According to PBEsol, coherently strained Ni on Re(0001) (remark: the same calculation in r2SCAN+rVV10 missed its lab check on wetting) has a ΔE per atom for adding monolayer 1 from unstrained bulk metal (< 0 for wetting) of -0.13 eV, a layer 2 addition energy per atom, relative to the equilibrium bulk metal of 0.34 eV, a layer 3 addition energy per atom, relative to the equilibrium bulk metal of 0.30 eV, a Δγ for the first monolayer, bulk-metal reference of -0.31 J m-2, a first-layer binding energy per atom with respect to isolated gas-phase atoms (positive if bound) of 5.58 eV and a subsurface burial energy of the first monolayer, per atom (negative if burial is favored) of 0.64 eV.